Task: estimate the r²SCAN on HSE06 geometries result for the point defect Li_Al in sapphire (aluminum(III) oxide) (charge -1, spin 1/2, about C1 symmetry, nucleus: Al with 6 O at 1.86 to 2.01 Å, 2.01 Å from the atom with the most spin).
Answer: ²⁷Al nuclear quadrupole coupling constant (NQCC) 3.50 MHz and net spin within the atom's Voronoi cell -0.005 electrons

Task: estimate the HSE06 result for the point defect Os_Al in aluminium nitride (charge -1, spin 1, about C3v symmetry, nucleus: Al with 4 N at 1.82 to 1.90 Å, 3.14 Å from the atom with the most spin, mean of 6 alike).
Answer: ²⁷Al nuclear quadrupole coupling constant (NQCC) -5.47 MHz, nuclear quadrupole coupling asymmetry η 0.05, net spin within the atom's Voronoi cell 0.028 electrons, integrated s spin density inside the atomic PAW sphere 0.002 electrons, PAW-sphere p spin population of the atom 0.004 electrons and atomic d spin population ρ_d (PAW sphere) 0.006 electrons